Compound; Symmetry; Case; Functional; Remark; Isotropic hyperfine coupling constant of ¹⁷⁷Hf [MHz]; ¹⁷⁷Hf dipolar HFC A_dip (A∥ = A_iso + 2A_dip) [MHz]
monoclinic hafnium oxide; -; Lu_Hf–La_Hf complex, charge -1, spin 1/2, about C1 symmetry, nucleus: Hf with 7 O at 2.04 to 2.22 Å, 3.03 Å from the atom with the most spin; DD-PBE0 on HSE06 geometries; "this charge is never the stable one; the isotropic part lacks core polarization"; -6.60; -0.33
HZO; Pc; Ga_Hf–Ga_Hf complex, polar orthorhombic phase, Hf and Zr in alternate (001) planes, charge -1, spin 1/2, about C1 symmetry, nucleus: Hf with 7 O at 2.04 to 2.31 Å, 3.6 Å from the atom with the most spin; PBEsol on HSE06 geometries; "this charge is never the stable one; the isotropic part lacks core polarization"; -9.16; 0.59